- a stack of amorphous Al2O3 between TaN(001) electrodes, interface 2: r2SCAN (remark: one small model of the interface; the same calculation in HSE06 failed its lab check) electron barrier height ΦB,n at the electrode/oxide interface 0.66 eV
- the reaction Zn(C2H5)* + RhF6* → Zn(C2H5)F* + RhF5* on Rh(111): harmonic transition-state theory on r2SCAN+rVV10//rev-vdW-DF2 (remark: the same calculation in rev-vdW-DF2 missed its lab check on barriers; the saddle is only one stage's, and another may be higher; a lower minimum than the products' lies just after the saddle; DFT didn't follow the whole path; the slab's lower magnetic state isn't used) log10 of the backward rate constant in site⁻¹ s⁻¹ at 300 °C and unit coverages -2.6
- BN in F-43m, O-O pair (O(N)–O(N)), in its lowest form at each charge: r2SCAN (remark: the pair may not be bound; not checked against measurements) relaxation volume of the defect with charge +2, electron chemical potential at the VBM 1.5 Å3, charge-state +2 relaxation volume, Fermi level pinned to the conduction band edge 2.6 Å3, lower bound over defect orientations of the formation energy change per unit tensile biaxial strain in the (001) plane, charge +2, Fermi level at VBM -60 meV/%, maximum dE_f/dε over defect orientations for biaxial tensile strain in the (001) plane, q = +2, EF at the VBM -57 meV/%, lowest slope of formation energy vs. tensile strain among defect orientations, uniaxial stress along [110], charge +2, Fermi level at the valence band maximum -36 meV/%, maximum strain derivative of the defect formation energy over orientations, uniaxial tension along [110], charge state +2, Fermi level at the VBM -24 meV/%
- As_In defect near the interface between Al2O3 and In-terminated InAs(001), 6.8 Å into the InAs from interface 1, the upper cation-terminated (001) face of InAs against Al2O3, at a site bonded to 4 As: HISS (remark: one site in one model; one charge is only metastable; the same calculation in HSE06 missed its lab check) +1/0 trap level above the InAs valence band edge 0.69 eV
- a-InGaZnO4 (low density, 5.24 g/cc), O atom (bonded to 1 In, 1 Ga and 1 Zn; 3.23 Å from the defect) at interstitial H (charge -1; as a hydroxyl; nearest metals Zn at 2.5 Å, In at 2.7 Å, In at 2.9 Å, Zn at 3.0 Å and In at 3.4 Å): r2SCAN (remark: such values missed their lab check; a learned potential made the glass; the structure isn't a minimum in HSE06; it may ionize in a larger cell; metals trap two of the electrons, and in HSE06 such forms are almost never as stable as charge +1) ¹⁷O quadrupole coupling C_Q (eQV_zz/h) -2.32 MHz, quadrupolar asymmetry parameter ηQ 0.63
- surface decomposition of CH3Br* to CH3* + Br* on the Si termination of TiSi2(111) in the C54 phase: RPBE//rev-vdW-DF2 (remark: the reactant is unbound in this method, so this means little) energy barrier for the surface reaction from the adsorbed initial state 0.76 eV
- an isolated pair of neutral Ca and Zr atoms, lowest electronic state found, head-on collision, by centre-of-mass energy: scalar-relativistic ωB97M-V (remark: not checked against measurements) distance of closest approach at 1000 eV 0.564 Å, distance of closest approach at 3000 eV 0.3863 Å
- the first intermediate in the aqueous cleavage of the Si-N bond of Si(NH2)2F-NHSiH3 (a cluster model of silicon nitride) by HF with H3O⁺, 3 further explicit waters, etchant at 1 mol/L, its parts already together, associative path; at this point: adduct: ωB97M-V/SMD//B3LYP-D4 Si-N Wiberg bond order (bond to the leaving group) 0.84, IAO net charge q(Si) of the central atom 1.90 e, partial charge on the leaving nitrogen from intrinsic atomic orbital analysis -1.18 e
- ZnO (space group P63mc) doped with 1.2×10²¹ cm⁻³ B (2.78% of the Zn sublattice), periodic array of neutral dopants, at the undoped r2SCAN lattice, no spin-orbit coupling: r2SCAN (remark: the same calculation in HSE06 missed its lab check) increase in the optical gap ΔEg,opt (undoped host, rigid bands, equal electron density) 1.353 eV, optical effective mass m*_opt from rigidly filling the undoped host's conduction band with as many electrons 0.470 mₑ, unscreened plasma energy Ep for an equal density of conduction electrons in the frozen band structure of the undoped crystal 1.86 eV
- Pd in Fm-3m, 1/6[11-2](111) slip, under 2% tensile biaxial strain in the plane: r2SCAN (remark: not checked against measurements) γ_usf with in-plane atomic positions held fixed and relaxation along the plane normal 263 mJ/m², fractional slip displacement at the energy maximum, relaxed only along the plane normal 0.6, ideal shear strength (atoms relaxed only normal to the slip plane) 4.32 GPa, generalised stacking fault energy at complete slip, with relaxation restricted to the normal direction 183 mJ/m²
- hexagonal Ni3N, r2SCAN structure: r2SCAN ballistic-limit conductance per cross-sectional area, current crossing the (0001) plane 0.680 ×10¹⁵ S/m², ballistic-limit conductance per cross-sectional area, current crossing the (10-10) plane 0.412 ×10¹⁵ S/m², ballistic-limit conductance per cross-sectional area, current crossing the (11-20) plane 0.414 ×10¹⁵ S/m², ballistic-limit conductance per cross-sectional area, current crossing the (10-11) plane 0.553 ×10¹⁵ S/m²
- gas-phase dissociative electron attachment e⁻ + Ga(allyl)3 → Ga(allyl)2⁻ + allyl: r2SCAN-D4//ωB97X-D3(BJ) (remark: not checked against measurements) thermodynamic energy threshold E_thr at 0 K 0.54 eV